First-principles data

excess Cu atom in non-crystalline ZrSiO4, charge state q = +1, arithmetic mean over cells by DD-PBE0 on r2SCAN geometries (remark: not checked against measurements; a learned potential made the glass) => migration barrier over 10 Å from the lowest-energy site 1.30 eV
excess Co atom in non-crystalline CaMgSi2O6, charge state q = 0, arithmetic mean over cells by PBEsol on r2SCAN geometries (remark: not checked against measurements; a learned potential made the glass; an electronic state is unsure) => migration barrier over 10 Å from the lowest-energy site 1.87 eV
an extra Cu atom in amorphous GeO2, charge +1, mean over cells by DD-PBE0 on r2SCAN geometries (remark: not checked against measurements; a learned potential made the glass) => migration barrier over 10 Å from the lowest-energy site 0.71 eV
an extra Be atom in amorphous InGaZnO4, charge +2, mean over cells by DD-PBE0 on r2SCAN geometries (remark: not checked against measurements; a learned potential made the glass; a lower path may be missing) => migration barrier over 10 Å from the lowest-energy site 2.64 eV